Simulation summary

| Crystal | Space group | System | Functional | Remark | ²⁹Si Fermi contact term [MHz] | Axial component b of the ²⁹Si hyperfine tensor (A∥ = a + 2b) [MHz] |
|---|---|---|---|---|---|---|
| 4H-SiC | P6_3mc | complex formed by a Ge-for-Si substitution and a vanadium-for-Si substitution, 4H polytype, charge 0, spin 1/2, on the hexagonal site of Si and the quasi-cubic site of Si, about Cs symmetry, nucleus: Si with 4 C at 1.87 to 1.89 Å, 3.05 Å from the atom with the most spin, mean of 2 alike | DD-PBE0 on HSE06 geometries | the isotropic part lacks core polarization | -29.9 | -1.63 |